Simulation summary

crystal  symmetry  system  theory  remark  result
amorphous indium gallium zinc oxide with an atomic ratio of In:Ga:Zn = 1:3:2  -  Ga atom (bonded to 4 O; 2.30 Å from the defect) at an O vacancy holding one H (charge -1; as H on metal; the missing O was bonded to 2 Ga and 1 Zn; nearest metals Zn at 1.2 Å, Ga at 1.8 Å, Ga at 2.2 Å, Zn at 3.1 Å and Zn at 3.6 Å)  DFT (r2SCAN)  not checked against measurements; a learned potential made the glass; metals trap two of the electrons, and in HSE06 such forms are almost never as stable as charge +1; includes a lasting rearrangement of the glass; without the cell's charged background, about 0.2 eV higher per unit of positive charge; with the core hole its sign may differ  initial-state Ga 1s binding-energy shift (relative to its element's mean in the defect-free film) 0.27 eV; initial-state Ga 1s binding-energy shift (relative to the same atom without the defect) 0.52 eV
bare NiSi(010), in the setting Pnma, whose b is the shortest axis  -  surface Ni atom (bonded to H and 5 Si, and to Al of the adsorbate; 0.2 Å above the adsorbate-free surface's top heavy atom) beside intact adsorbed AlH3(NMe3), coverage 0.89 per nm²  PBEsol ΔSCF on r2SCAN+rVV10 geometries  its lab check passed, but had no case like this; the thin slab distorts; the surface is metastable, as it has a lower form; its calibration, in a metal, may not carry over; at best metastable, as a reacted form is lower  core-level Ni 2p3/2 binding energy (from the Fermi level, calibrated to one measured line) 853.17 eV
Hf0.5Zr0.5O2 in the tetragonal P42/nmc structure with B replacing 6.25% of the cations, charge-balanced by vacancies on 1.56% of the O sites  -  stress-free, one quasi-random Hf15Zr15B2O63 cell  r2SCAN+rVV10  this method missed its lab check; the tetragonal cell is distorted, and is tetragonal only on average  mean static permittivity (at fixed strain) 27.5; lowest principal static permittivity (at fixed strain) 23.6; middle principal static permittivity (at fixed strain) 27.7; highest principal static permittivity (at fixed strain) 31.3
amorphous In-Zn-O with In:Zn = 1:5  -  In atom (neighbours O at 2.10, 2.13, 2.18, 2.25 and 2.30 Å; H at 2.05 Å; nearest metal Zn at 2.72 Å; 2.05 Å from the defect) at interstitial H (charge 0; as H on metal; nearest metals Zn at 1.8 Å, In at 2.0 Å, Zn at 2.8 Å, Zn at 2.9 Å and Zn at 3.0 Å)  LAK on r2SCAN geometries  a learned potential made the glass; the structure isn't a minimum in HSE06; the isotropic part lacks core polarization; this form is never the stable one in HSE06  isotropic ¹¹⁵In hyperfine coupling -170 MHz; principal ¹¹⁵In hyperfine value (smallest in size) -123 MHz; principal ¹¹⁵In hyperfine value (middle in size) -191 MHz; principal ¹¹⁵In hyperfine value (largest in size) -196 MHz
Heusler Pd2ScAl  Fm-3m  r2SCAN structure  r2SCAN + spin-orbit coupling  the lattice has imaginary phonons at 295 K in one or more functionals  product ρλ of resistivity and mean free path (constant mean free path) 9.79 ×10⁻¹⁶ Ω m²
Si(111) with one H on each top Si atom  -  etch step (*Si)SiF3 + HF(g) → *SiH + SiF4(g) (HF breaking the last Si-Si back bond; once the site has reacted with 2 HF), 1.15 nm² cell  rev-vdW-DF2//r2SCAN+rVV10  r2SCAN+rVV10 missed its lab check on barriers  activation barrier (from the adsorbed state) 1.56 eV; transition-state energy (relative to the separated reactants) 1.35 eV; reverse barrier (from the adsorbed products) 3.18 eV
interstitial H in amorphous In-Zn oxide (In:Zn = 5:1)  -  174-atom sample no. 7, Fermi level at the conduction band minimum, against ½H2  DFT (r2SCAN)  a learned potential made the glass; the activation energy is too high, to judge by measurements  lowest formation energy plus long-range migration barrier (charge +1) -0.44 eV
interstitial H in amorphous Ga2O3  -  mean over sites  HSE06 + transition-state theory with r2SCAN prefactors  a learned potential made the glass; not checked against measurements; in r2SCAN it would probably ionise first at some sites  log10 of the lowest-barrier hop's rate per second (charge -1, H moves among the metals, at 100 °C) 1.3; log10 of the lowest-barrier hop's rate per second (charge -1, H moves among the metals, at 250 °C) 4.7; log10 of the lowest-barrier hop's rate per second (charge -1, H moves among the metals, at 400 °C) 6.6
H at the Ir(111)/TiN(111) coincidence interface with Ti-terminated TiN  -  one solute atom per 1.02 nm², matched at 16:13 surface cells, rotated by 13.9°, TiN strained by 0.8% and 0.8%  DFT (PBEsol)  the same calculation in r2SCAN missed its lab check; an idealized interface, with no sites tried inside the TiN; the conductor would break within itself first  Rice-Wang change in the work of separation per solute atom (negative if embrittling) (solute on the TiN fracture surface) -1.48 eV
*MoOCl3 → *MoCl3 + *O on Mo3Si(110) (Si-terminated)  -  -  rev-vdW-DF2  this method missed its lab check; the barrier may be too low, as DFT didn't follow the whole path  activation barrier from the adsorbed reactant 0.72 eV; energy of the transition state relative to the gas-phase reactant -2.52 eV
adsorption structure of HfCl4 on bare, non-hydroxylated α-Al2O3(0001)  -  coverage 0.73 per nm², reacted: split into HfCl3 (on Al and O) and Cl (on Al), 1 Hf-Cl bond opened  RPBE-D3//r2SCAN+rVV10  not checked against measurements; other products may be lower  reactive adsorption energy from the gas (negative if exothermic) -4.03 eV
tetragonal PbTiO3  P4mm  Ga_Ti  r2SCAN with HSE06 band edges  a further charge may be stable; this method missed its lab check  only stable charge -1 e
HCN(a) → CN(a) + H(a) on the Ir(211) facet  -  -  harmonic transition-state theory on r2SCAN+rVV10//rev-vdW-DF2  the same calculation in rev-vdW-DF2 missed its lab check on barriers  log10 of the forward rate constant in s⁻¹ (200 °C) 8.9; log10 of the forward rate constant in s⁻¹ (300 °C) 9.5; log10 of the forward rate constant in s⁻¹ (400 °C) 9.9; log10 of the backward rate constant in s⁻¹ (300 °C, per site at unit coverages) 4.5; log10 of the reaction probability per collision from the gas (300 °C) 0.0
the reaction CHCCH* + O* → CHCC* + OH* on Mo(111)  -  -  optB88-vdW//rev-vdW-DF2  the same calculation in rev-vdW-DF2 missed its lab check  activation barrier from the separately adsorbed reactants 1.35 eV
bond scission in CHCHC* to give CHC* and CH* on the CoSi(100) slab terminated by Co and Si and precovered with silicon at 16.2 atoms/nm²  -  1.17 nm² cell  RPBE//rev-vdW-DF2  not checked against measurements; the surface itself rearranges; the layer rearranges into a lower form than its reference; the layer is metastable  reaction energy (each species adsorbed separately) -0.57 eV
perovskite compound NaTaO3  -  stress-free, space group Pnma, pseudocubic axes a ≤ b ≤ c  r2SCAN+rVV10  not checked against measurements  mean bond angle at the anions that join octahedra 155.4 degrees; largest deviation of a cell angle from 90° 0.8 degrees
an isolated pair of neutral Cl and Cr atoms  -  lowest electronic state found, head-on collision, by centre-of-mass energy  scalar-relativistic Hartree-Fock  not checked against measurements  distance of closest approach (at 1000 eV) 0.4721 Å; distance of closest approach (at 3000 eV) 0.3116 Å
ZnInGaO4  R3m  Au_Ga, ordered model, neutral, 1e20 defects/cm³  r2SCAN + T-matrix and Boltzmann transport  this method missed its lab check; the real, disordered material conducts heat much less well  lattice thermal conductivity at 300 K (perpendicular to c) 18.3 W/(m K); lattice thermal conductivity at 300 K (along c) 15.1 W/(m K)
OH-terminated amorphous SiO2 (4.1 OH nm⁻²)  -  reaction O-H* + Hf(OtBu)4 → O-Hf(OtBu)3* + tBuOH (Hf(OtBu)4 = tetrakis(tert-butoxo)hafnium) at a full inhibitor layer of butylphosphonic acid (bound by BuPO3H2 + OH* → PC4H10O3* + H2O; 3.4 per nm²), 1.45 nm² cell  HSE06-D3(BJ)//r2SCAN+rVV10  not checked against measurements; from a constrained structure, not a true saddle; one patch of a glass that a learned potential made; other bonds change too; the slab has a lower form  transition-state energy (relative to the separated reactants) 6.41 eV
amorphous In2O3  -  O atom (bonded to 4 In at 2.11 to 2.28 Å), defect-free, quenched sample 3  LAK on r2SCAN geometries  such values missed their lab check; a learned potential made the glass  quadrupole coupling C_Q of ¹⁷O 1.76 MHz
bare (001) surface of C54-TiSi2  -  Al atom (bonded to O and 2 C, and to Si and 2 Ti of the surface) of intact adsorbed AlMe2(OiPr), coverage 0.64 per nm²  PBEsol ΔSCF on r2SCAN+rVV10 geometries  not checked against measurements; the thin slab distorts; the surface is metastable, as it has a lower form; a bond of the surface opens  core-level Al 2p3/2 binding-energy shift (relative to Al bonded to O and 2 C in gaseous AlMe2(OiPr), after adding the adsorbate-free surface's work function) -1.91 eV
CaNiGeH  P4/nmm  r2SCAN structure  HSE06 + Boltzmann transport with a constant mean free path  the same calculation in r2SCAN missed its lab check; so anisotropic that a polycrystal's value can lie far from the mean  apparent carrier density from the size of the mean Hall coefficient at 295 K 1.73 ×10²² cm⁻³; Hall mobility at 295 K per nm of mean free path 2.28 cm²/(V s)
W-site Cu in free-standing 2H-WSe2 single layer  -  -  r2SCAN+rVV10 + spin-orbit coupling  such values missed their lab check  transition level above valence band (+1/0) -0.13 eV; transition level below conduction band (+1/0) 1.54 eV; transition level relative to the vacuum level (+1/0) -5.22 eV; transition level above valence band (0/-1) 0.74 eV; transition level below conduction band (0/-1) 0.67 eV; transition level relative to the vacuum level (0/-1) -4.35 eV
zincblende GeSi  -  K_Si  DD-RSH-CAM  this charge state isn't settled  distance from the K atom to its nearest neighbour, Ge (charge -2) 2.95 Å; displacement of the K atom from the lattice site (charge -2) 1.38 Å